First-principles data

Cl6 K2 Nb1(10-10) slab (P-3m1, No. 164), slab thickness = 11.9 Å by DFT (LDA) (remark: doubtful: it includes the strain energy of another functional's geometry) => surface energy σ 0.15 J/m^2
Ga3 Mg4 Pt2(001) slab (C2/m, No. 12), slab thickness = 10.9 Å by DFT-HSE06 (remark: doubtful) => N(E) within ~0.2 eV of EF 0.330 states/eV per atom
Au5Cu6Zn (Immm) by r2SCAN+D3(BJ)-ATM => N(E) within ~0.4 eV of EF 0.281 states/eV per atom
B1 Ni2 Rh4 Ti2 (I4/mmm, No. 139) by rev-vdW-DF2 => N(E) within ~0.4 eV of EF 0.567 states/eV per atom
BaSrSnBiO6 (F-43m) by DFT-HSE06 => N(E) within ~0.4 eV of EF 0.095 states/eV per atom
Cd4 Hg1 Te5 (Cm, No. 8) by WC (remark: doubtful: it includes the strain energy of another functional's geometry) => formation energy -0.28 eV atom⁻¹
stannite Cu2HgGeTe4 (I-42m), (100) surface, 9.2 Å film by HSEsol+SOC => IP 5.12 eV
Ge2 O8 Ti1 Zr1 (Cm, No. 8), neutral H interstitial defect (H_i), 36-atom host supercell by DFT-HSE06 => calculated maximum bandgap in the neighbourhood of the Fermi energy 3.293 eV, calculated HOMO-LUMO gap 1.545 eV, cell spin magnetic moment 1 Bohr magnetons, maximum site-projected spin moment 0.701 Bohr magnetons